r2SCAN+rVV10 predicts that PtSO₄ (space group Ibam) has a first-order pressure coefficient of the electronic gap of 2.5 meV/GPa, a computed volume deformation potential of the band gap aV of -0.09 eV, a computed direct-gap volume deformation potential aV of -0.33 eV and a modulus of hydrostatic compression of 37.2 GPa.